Computed values

Formula, System, Method, new W-O bond length in the product [Å], new H-O bond length in the product [Å]
α-cristobalite SiO2(101) with 4.9 single silanols per nm², "reaction O-WF5* + glycol → O-WF4(OCH2CH2OH)* + HF (co-reactant's ligand exchange; following O-H* + WF6 → O-WF5* + HF; the grafted W is bonded to one O of the surface), 1.63 nm² cell", r²SCAN+rVV10, 1.84, 0.97